Computed values

formula  space group  system  method  remark  change in relaxed cleavage energy per boron atom (energy of segregation from the crystal to the cleaved surface, negative means embrittlement) [eV]  relative shift of the relaxed separation work from the pure-crystal value [%]
Cu  Fm-3m  cleavage through a sheet of interstitial B in the (111) plane, 4.52 B per nm² or 1 per 4 primitive cells of the plane, neutral cell, cut between atomic planes 2.06 Å apart  RPBE on rescaled r2SCAN geometries  not checked against measurements; a lower form of the guests in the crystal wasn't tried  -0.20  -6.1